Simulation summary

Calculations on In substituting for Ga in Cu2GaScO4 (P-3m1) (1 in 4) with PET-OMAD-S (machine-learned potential) yield an energy of substitution of 0.71 eV. Calculations on S substituting for N (site 2 of 4) in YAl3N4 (P3m1) (1 in 16) with MACE-MPA-0+D3(BJ) (machine-learned potential) yield an energy of substitution of 1.06 eV. With revPBE+D3(BJ), we obtain for a $\mathrm{Bi_{Cd}}$ center in Cu$_2$CdSiSe$_4$ (No. 82) (sublattice concentration 1/4) (remark: doubtful: it includes the strain energy of another functional's geometry) an energy of substitution of 2.28 eV. With PBEsol, we obtain for a $\mathrm{Cu_{Zn}}$ center (site 2 of 2) in 4H-ZnS (+1.6% (0001) epitaxial strain, dopant fraction 1/16) an energy of substitution of 1.73 eV. With r2SCAN, we obtain for a $\mathrm{Zr_{Ti}}$ center in cubic SrTiO$_3$ (No. 221) (sublattice concentration 1/7) an energy of substitution of -0.33 eV. Calculations on Pb substituting for Nb (3-fold site) in Ta2NbN3 (P3) (1 in 6) with PET-OMat-S (machine-learned potential) yield an energy of substitution of 4.98 eV. With PBE, we obtain for Br substituting for O (site 2 of 3) in NaLaZr2O6 (Imm2) (1 in 18) (remark: doubtful: it includes the strain energy of another functional's geometry) an energy of substitution of 4.82 eV. With PBEsol, we obtain for a $\mathrm{As_{P}}$ center in GaPO$_4$ (No. 82) (sublattice concentration 1/5) (remark: doubtful: it includes the strain energy of another functional's geometry) an energy of substitution of 3.91 eV. Calculations on a $\mathrm{Ga_{Si}}$ center in Ag$_2$ZnSiO$_4$ (No. 7) (sublattice concentration 1/4) with r2SCAN+rVV10 (remark: doubtful: it includes the strain energy of another functional's geometry) yield an energy of substitution of 4.93 eV. With PBE, we obtain for a $\mathrm{Sn_{In}}$ center in chalcopyrite LiInTe$_2$ (No. 122) (sublattice concentration 1/8) (remark: doubtful: it includes the strain energy of another functional's geometry) an energy of substitution of 1.09 eV. Calculations on Ga substituting for Zn (site 5 of 6) in MgZn3O4 (P3m1) (1 in 18) with PET-OMat-S (machine-learned potential) yield an energy of substitution of -0.21 eV. Calculations on Si-site vanadium (site 3 of 4) in Sn$_3$Si$_5$Ge$_8$ (No. 25) (sublattice concentration 1/10) with LAK (remark: doubtful: it includes the strain energy of another functional's geometry) yield an energy of substitution of 1.40 eV.